Calculated properties

When TlBaScBr6 (P-1, triclinic) is calculated with DD-r2SCANH with spin-orbit coupling, the lowest direct band-to-band transition energy minus band gap in DD-r2SCANH is 0.12 eV. When SbI3 (C2/m, monoclinic) is calculated with DD-r2SCANH with spin-orbit coupling, the lowest direct band-to-band transition energy minus band gap in DD-r2SCANH is 0.08 eV. We ran DD-r2SCANH with spin-orbit coupling on Cs3Ag2Ge2Cl9 (Cm, monoclinic) and found that its lowest direct band-to-band transition energy minus band gap in DD-r2SCANH is 0.31 eV. When spinel CdSc2Se4 is calculated with DD-r2SCANH with spin-orbit coupling, the lowest direct band-to-band transition energy minus band gap in DD-r2SCANH is 0.00 eV. We ran DD-r2SCANH with spin-orbit coupling on BaCeCl3F3 (P-6, hexagonal) and found that its lowest direct band-to-band transition energy minus band gap in DD-r2SCANH is 0.03 eV. When CsLiMoO4 (R3, rhombohedral) is calculated with DD-r2SCANH with spin-orbit coupling, the lowest direct band-to-band transition energy minus band gap in DD-r2SCANH is 0.07 eV. We ran DD-r2SCANH with spin-orbit coupling on Zn2PCl (Pmc21, orthorhombic) and found that its lowest direct band-to-band transition energy minus band gap in DD-r2SCANH is 0.17 eV. We ran DD-r2SCANH with spin-orbit coupling on In3AsSe2I2 (Imm2, orthorhombic) and found that its lowest direct band-to-band transition energy minus band gap in DD-r2SCANH is 0.00 eV. When KBa2NbS4F2 (P-1, triclinic) is calculated with DD-r2SCANH with spin-orbit coupling, the lowest direct band-to-band transition energy minus band gap in DD-r2SCANH is 0.23 eV. When CsBr2Cl (Pmn21, orthorhombic) is calculated with DD-r2SCANH with spin-orbit coupling, the lowest direct band-to-band transition energy minus band gap in DD-r2SCANH is 0.06 eV. We ran DD-r2SCANH with spin-orbit coupling on Hg2AsCl (Pmma) and found that its lowest direct band-to-band transition energy minus band gap in DD-r2SCANH is 0.00 eV. When Cs2HfBrCl5 (Cm, monoclinic) is calculated with DD-r2SCANH with spin-orbit coupling, the lowest direct band-to-band transition energy minus band gap in DD-r2SCANH is 0.00 eV.